DFT results

Compound  Space group  System  Theory  Result
Zr₂Si  I4/mcm  (112)-oriented surface  r2SCAN+rVV10  E_surf 2.4 J/m²
AlNbCl₈  Cmcm  -  an optimally tuned hybrid with spin-orbit coupling  calculated Eg 5.2 eV
LaOs₂Si₂  I4/mmm  (001)-oriented surface  PET-MAD  adsorption energy of intact H₂O from a machine-learned potential, with geometries optimized by the same potential -0.74 eV
Zn15Be16GeSe32  I-4  no spin  B3LYP  volume 21 Å³ per atom